Computed values

At the rev-vdW-DF2 level, CCHCHC(ads) → CCHCC(ads) + H(ads) on the W(110) surface (remark: not checked against measurements) shows a reaction energy (each species adsorbed separately) of -0.03 eV. At the HSE06-D3(BJ)//r²SCAN+rVV10 level, the reaction O-H* + PH3 → O-PH2* + H2 on amorphous Si2N2O surface terminated with 1.7 NH2, 3.4 OH and 3.4 NH groups per nm² (1.18 nm² cell) (remark: not checked against measurements; its edge-sharing tetrahedra may be unusually reactive; one patch of a glass that a learned potential made; the slab has a lower form) shows a reaction energy (from the separated reactants to the separated products) of 0.15 eV. According to optB88-vdW//rev-vdW-DF2, the reaction SiHCl* → SiH* + Cl* on Mo/Si-terminated tetragonal MoSi2(110) (remark: not checked against measurements) has a reaction energy (each species adsorbed separately) of -0.37 eV. According to rev-vdW-DF2, the reaction TiF* + H* → Ti* + HF* on Si-terminated C49-TiSi2(021) (axes a < c < b) (remark: this method puts whole depositions too far uphill) has a reaction energy (each species adsorbed separately) of 2.39 eV. According to rev-vdW-DF2//r²SCAN+rVV10, the reaction O-H* + HfCp(NMe2)3 → O-Hf(C5H5)(NMe2)2* + HNMe2 (HfCp(NMe2)3 = (cyclopentadienyl)tris(dimethylamido)hafnium) at a full inhibitor layer of methanethiol (bound by MeSH + OH* → CH3S* + H2O; 3.3 per nm²) on amorphous HfO2 with 6.7 OH per nm² (1.19 nm² cell) (remark: not checked against measurements; a spectator ligand has slipped on or left its metal; one patch of a glass that a learned potential made) has a reaction energy (from the separated reactants to the adsorbed products) of -0.18 eV. According to optB88-vdW//r²SCAN+rVV10, the reaction toluidine → C7H8N* + H* (by N-H scission, opening one of the surface's Si-O bonds; toluidine = p-toluidine) on methylated a-SiO2 representing SiOCH, with surface densities of 2.8 nm⁻² for Si-CH3 and 1.4 nm⁻² for OH (1.45 nm² cell) (remark: not checked against measurements; one patch of a glass that a learned potential made; the slab may have a lower form) has a reaction energy (from the separated reactants to the adsorbed products) of 0.20 eV. At the rev-vdW-DF2//r²SCAN+rVV10 level, the reaction Si(nBu)(OH)3 → Si(nBu)(OH)2* + OH* (Si(nBu)(OH)3 = butyltrihydroxysilane) on clean (111) surface of copper (0.88 nm² cell) (remark: not checked against measurements) shows a reaction energy (from the separated reactants to the adsorbed products, with the surface annealed) of 0.17 eV. At the rev-vdW-DF2 level, the reaction RuO3* → RuO2* + O* on Ru(0001) precovered with 5.9 I per nm² (1.02 nm² cell) (remark: this method puts whole depositions too far uphill) shows a reaction energy (each species adsorbed separately) of -1.13 eV. According to rev-vdW-DF2, CH3NH2* → CH2NH2* + H* on Co/Si-terminated CoSi(100) (remark: not checked against measurements) has a reaction energy (each species adsorbed separately) of 0.40 eV. At the r²SCAN+rVV10//rev-vdW-DF2 level, the reaction MoONCl* → MoOCl* + N* on Mo/N-terminated β-Mo2N(001) (remark: this method puts whole depositions too far uphill) shows a reaction energy (each species adsorbed separately) of -0.23 eV. At the optB88-vdW//r²SCAN+rVV10 level, the reaction HfCp(NMe2)3 → Hf(C5H5)(NMe2)2* + NMe2* (HfCp(NMe2)3 = (cyclopentadienyl)tris(dimethylamido)hafnium) on amorphous WO3, OH coverage 4.1 nm⁻² (native WOx model) (1.46 nm² cell) (remark: not checked against measurements; one patch of a glass that a learned potential made) shows a reaction energy (from the separated reactants to the adsorbed products) of -1.99 eV. At the r²SCAN+rVV10//rev-vdW-DF2 level, the reaction cyclo[CH(O)CHCHCHCH]* → CHCHCHCHCHO* on Ir(111) (remark: not checked against measurements) shows a reaction energy (each species adsorbed separately) of -0.17 eV. At the rev-vdW-DF2 level, cyclo[CCHCHCHCH]* + * → cyclo[CCCHCHCH]* + H* over Mo(111) (remark: not checked against measurements) shows a reaction energy (each species adsorbed separately) of -0.74 eV. At the rev-vdW-DF2 level, the reaction Al(Me-amd)Cl* → Al(Me-amd)* + Cl* on Al-terminated θ-CuAl2(001) (Me-amd: N,N'-dimethylacetamidinate) (remark: this method puts whole depositions too far uphill) shows a reaction energy (each species adsorbed separately) of 0.44 eV. At the r²SCAN+rVV10 level, the reaction Si-O + HF → Si-F + H-O of one molecule with one Si-O bond in non-crystalline Al2SiO5 (mean over 3 typical bonds) (remark: this method missed its lab check on reaction energies; a learned potential made the glass; the search is unsure in glasses with a metal; at some sites it includes a lasting rearrangement of the glass) shows a reaction energy (from the free gas and the empty glass, negative if favourable) of -0.06 eV. According to r²SCAN+rVV10, the etch step (*Si)SnF3 + F2(g) → *SiF + SnF4(g) (F2 breaking the last Sn-Si back bond; once the site has reacted with 2 F2; Sn in place of the reacting Si atom) on Si(100)-(2×1), with one F on each dimer atom (1.18 nm² cell) (remark: not checked against measurements; may include the relief of strain in an etched pit) has a reaction energy (from the separated reactants to the separated products) of -5.51 eV. According to rev-vdW-DF2//r²SCAN+rVV10, the reaction H* + H* → H2(g) (recombinative desorption) at neighbouring atoms of two dimers in one row (Si-H and Si-H) on otherwise clean Si(001)-2×1, with one Ga atom just under the site (2.36 nm² cell) (remark: not checked against measurements; a bare dimer is flat rather than buckled in some state) has a reaction energy (to the adsorbed products, before desorption) of 1.89 eV. According to rev-vdW-DF2, the reaction ring-C6* → chain-C6* on Ru/Si-terminated CsCl-type RuSi(110) (chain-C6: a chain of bare carbon atoms, ring-C6: a ring of bare carbon atoms) (remark: not checked against measurements; the surface itself rearranges) has a reaction energy (each species adsorbed separately) of 0.13 eV. At the RPBE//rev-vdW-DF2 level, the reaction CH3NC(CH2)NCH2* → CH3NCCH2* + CH2N* on Si-terminated NiSi2(111) (remark: not checked against measurements) shows a reaction energy (each species adsorbed separately) of 0.18 eV. At the r²SCAN+rVV10//rev-vdW-DF2 level, HCOOH(ads) → HCOO(ads) + H(ads) on Rh(111) at a Cl precoverage of 6.0 nm⁻² (1.01 nm² cell) (remark: not checked against measurements; the slab's lower magnetic state isn't used) shows a reaction energy (each species adsorbed separately) of -0.28 eV. According to RPBE//rev-vdW-DF2, the reaction CH3CH* → CH2CH* + H* on Al-terminated Al3Ti(110) (remark: not checked against measurements) has a reaction energy (each species adsorbed separately) of 0.69 eV. At the rev-vdW-DF2//r²SCAN+rVV10 level, the reaction NMe3 → C3H8N* + H* (by C-H scission, with the H going to the surface's N; NMe3 = trimethylamine) on clean (100)-oriented TiN surface (1.16 nm² cell) (remark: not checked against measurements) shows a reaction energy (from the separated reactants to the adsorbed products) of 0.48 eV. At the r²SCAN on r²SCAN+rVV10 geometries level, the reaction Si-C + NH3 → Si-NH2 + H-C of one molecule with one Si-C bond in hydrogenated amorphous silicon carbonitride (SiCN:H) with 39% H (modelled as Si36N22C28H54) (at one 1.92 Å bond picked for a low transition state, with the attacked Si bonded to 2 N and 2 C, and the leaving C to 1 H and 3 Si at angles of 93°, 102° and 146° to the bond) (remark: the same calculation in r2SCAN+rVV10 missed its lab check on reaction energies; the glass is a bond-switching model) shows a reaction energy (from the free gas and the empty glass, negative if favourable) of -0.36 eV. According to rev-vdW-DF2//r²SCAN+rVV10, the etch step *NbOCl + *Cl → NbOCl2(g) (the Nb is an adatom, and takes Cl from the terrace) on Nb(110) bearing 3.3 terrace Cl per nm² (1.23 nm² cell) (remark: not checked against measurements; the open-shell product is less sure) has a reaction energy (to the separated products) of 5.33 eV, a desorption energy of the gaseous product of 4.85 eV and a desorption energy of the gaseous product (from its lowest adsorbed form found) of 4.99 eV.